formula & space group & case & functional & remark & total (electronic + ionic) dielectric constant & measured \\
\hline
SnHfSiGeO7 & P1, triclinic & -3.6% uniaxial strain along [001], other dimensions held & DFT (r2SCAN) & - & 18.7 & - \\
2H-carborundum & - & +0.8% biaxial strain in the (11-20) plane & DFT-PBEsol & - & 10.7 & unstrained SiC (hexagonal (α), P63mc): static permittivity = 10 \\
ordered CdSe0.5Te0.5 & P3m1, trigonal & - & DFT (r2SCAN) & doubtful & 10.4 & - \\
AcScSO6 & P312 & - & DFT-PBEsol & - & 18.7 & - \\
Cs4BeAs2 & R-3m & - & DFT (r2SCAN) & - & 8.6 & - \\
Mg2SiO4 (dimagnesium silicate) & Fd-3m, cubic & -1.2% biaxial strain in the (001) plane & DFT (r2SCAN) & - & 7.3 & unstrained Mg2SiO4 (forsterite, Pnma): static permittivity = 6.3 (at 1 MHz) \\
Ga4AlAs2N3 & P1, triclinic & - & DFT-PBEsol & doubtful & 14.8 & - \\
ordered Al0.75Ga0.25O & C2, monoclinic & - & r2SCAN+D3(BJ)-ATM & - & 10.0 & - \\
Na3In2GaO6 & P-31m & +1% uniaxial strain along [0001] & DFT (r2SCAN) & - & 11.6 & - \\
MgCdSSe & P3m1, trigonal & +3% biaxial strain in the (0001) plane & DFT-PBEsol & - & 9.0 & - \\
PdF4 & Fdd2 & +2.4% biaxial strain in the (001) plane, other dimensions held & DFT (r2SCAN) & doubtful & 4.9 & - \\
NbCoGe & F-43m & - & DFT (r2SCAN) & - & 31.9 & - \\
Mg2CdTeO6 & R3 & - & DFT (r2SCAN) & - & 10.3 & - \\
KZrF5 & Immm & -1.5% biaxial strain in the (001) plane & DFT-PBEsol & - & 7.9 & - \\
ScAlTa2O8 & Imm2 & - & DFT-PBEsol & - & 42.3 & - \\
MgCd2HgS4 & Pm, monoclinic & +1.2% uniaxial strain along [001] & DFT-PBEsol & doubtful & 10.5 & - \\
3R-YCuO2 & - & -2% uniaxial strain along [11-20] & DFT-PBEsol & - & 10.9 & - \\
chalcopyrite lithium gallium diselenide & - & - & r2SCAN+D4 & - & 8.0 & - \\
B-type scandium sesquioxide & C2/m, monoclinic & -0.75% uniaxial strain along [001] & DFT-PBEsol & - & 24.2 & unstrained Sc2O3 (bixbyite, Ia-3): static permittivity = 14 \\
Th2NAsO & P3m1, trigonal & +1.5% biaxial strain in the (0001) plane & DFT-PBEsol & doubtful & 26.6 & - \\
AlPS2TeSe & P1, triclinic & 1 + 1 superlattice & DFT-PBEsol & - & 10.7 & - \\
Sr4YSc7O16 & Pm, monoclinic & - & DFT-PBEsol & - & 20.4 & - \\
Hf2ZrS6 & Cm, monoclinic & - & DFT (r2SCAN) & - & 31.9 & - \\
Be3HgTe4 & P-43m, cubic & +3% biaxial strain in the (110) plane, other dimensions held & DFT (r2SCAN) & doubtful & 11.6 & - \\